L10 NiZn [P4/mmm] (+3% biaxial strain in the (001) plane, other dimensions held) was studied in DFT (PBEsol) (remark: without LO-TO splitting), where its maximum zone-center phonon frequency (no LO-TO splitting) equals 247 cm-1. MoSiC₂ [P6₃mc] was studied in DFT (PBEsol), where its mean density of states in a window of roughly ±0.2 eV centred on E_F equals 0.351 states/eV per atom. Within DFT (PBEsol), Ni₂Si [Fm3̄m] is found to have a mean density of states in a window of roughly ±0.2 eV centred on E_F of 0.684 states/eV per atom and a Fermi velocity averaged over the Fermi surface of 4.393 10⁵ m/s. Within DFT (PBEsol), delafossite CuTaN₂ [R3̄m] (remark: doubtful) is found to have a m_e* of 0.31 m_e.